formula & space group & method & offset of the lowest direct bandgap above the fundamental bandgap (HSE06 hybrid functional with spin–orbit interaction) [eV] & decrease in the HSE06 bandgap on including SOC [eV] \\
\hline
Li$_2$Cu$_2$SiTe$_3$Se & Cm & HSE06 with spin-orbit coupling & 0.24 & 0.13 \\
AgScTe$_2$ & P$\bar{3}$m1 & HSE06 with spin-orbit coupling & 0.82 & 0.30 \\
Bi$_2$PtO$_4$ & P4/ncc & HSE06 with spin-orbit coupling & 0.20 & 0.06 \\
Tl$_2$CdGeS$_4$ & I$\bar{4}$2m & HSE06 with spin-orbit coupling & 0.00 & 0.22 \\
Al$_4$BiSb$_3$ & I$\bar{4}$2m & HSE06 with spin-orbit coupling & 0.11 & 0.33 \\
SrMgCdP$_2$ & P2$_1$/m & HSE06 with spin-orbit coupling & 0.10 & 0.01 \\
NiHfS$_2$ & P3m1 & HSE06 with spin-orbit coupling & 0.43 & 0.01 \\
Bi2Se2S & R-3m & HSE06 with spin-orbit coupling & 0.00 & 0.65 \\
sodium bismuth disulfide (NaBiS$_2$) & C2/c & HSE06 with spin-orbit coupling & 0.00 & 0.87 \\
Cu2ZnSiSe4 & Pmn21 & HSE06 with spin-orbit coupling & 0.00 & 0.04 \\
LiNbO2 & P63/mmc & HSE06 with spin-orbit coupling & 0.00 & 0.06 \\
BeAl$_2$C$_2$ & R3m & HSE06 with spin-orbit coupling & 0.84 & 0.00 \\
LuGaAs2 & P3m1 & HSE06 with spin-orbit coupling & 0.12 & 0.12 \\
CuZn2InTe2Se2 & C2 & HSE06 with spin-orbit coupling & 0.00 & 0.17 \\
HgZn4Te3Se2 & P1 & HSE06 with spin-orbit coupling & 0.00 & 0.21 \\
BaSnAs$_2$ & I4/mcm & HSE06 with spin-orbit coupling & 1.12 & 0.15 \\